Simulation summary

Task: estimate the r2SCAN result for monoclinic Ga2Rh4Y3 (C2/m).
Answer: spectral extent of optical hyperbolicity 0.00 eV and mean interband ε″ (800–2500 nm) 32